Computed values

| Compound | Symmetry | Method | Volume per atom [Å³/atom] |
|---|---|---|---|
| SrPd₉As₂P₃ | P6₃/mmc | r2SCAN | 17.5 |